Computed values

Crystal & Space group & System & Functional & Remark & Result \\
\hline
rhombohedral Ag6InGa8 & R-3, rhombohedral & neutral missing Ga atom (VGa) (9-fold site), 30-site supercell, all Δμ = 0 relative to the elemental phases & DFT-HSE06 & doubtful: it includes the strain energy of another functional's geometry & E_form 0.34 eV \\
(11-20)-oriented rhombohedral CsICl6 surface & R-3m, rhombohedral & 10.0 Å slab & DFT-PBEsol & - & ionisation energy 7.25 eV \\
tetragonal Y4Ag3Zn & P4/mmm, tetragonal & Au-on-Zn substitution (AuZn), sublattice concentration 1/4 & DFT-PBEsol & - & DOS within ~0.4 eV of E_F 0.847 states/eV per atom \\
triclinic MgGaAlSeS2Te & P1, triclinic & - & DFT-r2SCAN & - & Debye temperature Θ_D from the average sound velocity 273.4 K \\